Calculated properties

Calculations on CdCs2GeCl6 (Fm-3m) with PET-MAD-S 1.6 (machine-learned potential) yield an arithmetic mean of the Voigt and Reuss shear moduli of 16.31 GPa, a Hill Young's modulus EH of 41.73 GPa, a c11 of 58.84 GPa, a c12 of 17.79 GPa, a c44 of 13.99 GPa and a Poisson's ratio (Hill) of 0.279.

Calculations on Cd7Se6Te (R3m) with Stillinger-Weber (force field) yield an arithmetic mean of the Voigt and Reuss shear moduli of 28.50 GPa, a Hill Young's modulus EH of 72.08 GPa, a c11 of 90.20 GPa, a c12 of 31.95 GPa, a c13 of 29.62 GPa and a c33 of 96.64 GPa.

With SevenNet-l3i5 (machine-learned potential), we obtain for Mg3Sc4Ir (P4/mmm) an arithmetic mean of the Voigt and Reuss shear moduli of 15.40 GPa, a Hill Young's modulus EH of 41.62 GPa, a c11 of 74.65 GPa, a c12 of 51.22 GPa, a c13 of 45.79 GPa and a c33 of 41.50 GPa.

Calculations on ZnSrBa (P4/mmm) with PET-MAD-S 1.6 (machine-learned potential) yield an arithmetic mean of the Voigt and Reuss shear moduli of 10.81 GPa, a Hill Young's modulus EH of 26.45 GPa, a c11 of 34.65 GPa, a c12 of 5.10 GPa, a c13 of 9.42 GPa and a c33 of 26.50 GPa.

Calculations on Al4CuMg (C2/m) with MACE-MPA-0 (machine-learned potential) yield an arithmetic mean of the Voigt and Reuss shear moduli of 19.74 GPa, a Hill Young's modulus EH of 54.57 GPa, a Poisson's ratio (Hill) of 0.382, an isotropic aggregate VP of 5.592 km/s, a transverse elastic wave velocity in the polycrystal of 2.442 km/s and a Debye temperature derived from elastic moduli of 323.4 K.

With PET-OMat-S (machine-learned potential), we obtain for WCoAl5 (P4/mmm) an arithmetic mean of the Voigt and Reuss shear moduli of 65.59 GPa, a Hill Young's modulus EH of 169.5 GPa, a c11 of 199.4 GPa, a c12 of 97.69 GPa, a c13 of 99.06 GPa and a c33 of 236.9 GPa.

Calculations on IrCuZn4 (P4/mmm) with PET-OMAD-S (machine-learned potential) yield an arithmetic mean of the Voigt and Reuss shear moduli of 22.39 GPa, a Hill Young's modulus EH of 62.66 GPa, a c11 of 141.8 GPa, a c12 of 80.25 GPa, a c13 of 88.87 GPa and a c33 of 134.4 GPa.

Calculations on AgNi2Nb (P4/mmm) with MACE-MPA-0 (machine-learned potential) yield an arithmetic mean of the Voigt and Reuss shear moduli of 47.92 GPa, a Hill Young's modulus EH of 128.3 GPa, a c11 of 186.8 GPa, a c12 of 92.21 GPa, a c13 of 114.9 GPa and a c33 of 178.3 GPa.